* CaVO2 (space group R-3m): HSE cell volume per atom 12 Å³ per atom
* MgPd2 (space group Pnma): r²SCAN theoretical density 8.59 g cm⁻³, energy above the convex hull of competing phases -12 meV per atom, E_coh per atom 3.89 eV per atom, density of states at the Fermi energy 0.20 per eV per atom
* RhCo8Ge8Te7 (space group P1, triclinic): r²SCAN G 68 GPa, E-modulus 169 GPa
* AgRhTi4 (001) surface (space group P4/mmm, tetragonal): r²SCAN (remark: on the Ti side of (001), with the saddle 0.72 eV below the gas) dissociative adsorption barrier of gas-phase H2O (r2SCAN) 0.00 eV